We ran GGA-PBE on V2TiNbO8 (space group No. 6) and found that its mean bond length between the Nb site and its 6 nearest neighbours is 1.992 Å.

When NbHfSe4 (space group No. 12) is calculated with PBE+D3(BJ), the mean bond length between the Nb site and its 6 nearest neighbours is 2.613 Å.

We ran r²SCAN on Nb3HfO8 (space group No. 12) and found that its mean bond length between the Nb site and its 6 nearest neighbours is 2.051 Å.

When NbHfO4 (space group No. 14) is calculated with GGA-PBE, the mean bond length between the Nb site and its 6 nearest neighbours is 2.057 Å.

When NbZrO4 (space group No. 12) is calculated with GGA-PBEsol, the mean bond length between the Nb site and its 6 nearest neighbours is 2.060 Å.

When W3NbS2Se6 (space group No. 6) is calculated with PBE+D3(BJ), the mean bond length between the Nb site and its 6 nearest neighbours is 2.563 Å.

When ZrNb2N3 (space group No. 10) is calculated with r²SCAN, the mean bond length between the Nb site and its 6 nearest neighbours is 2.230 Å.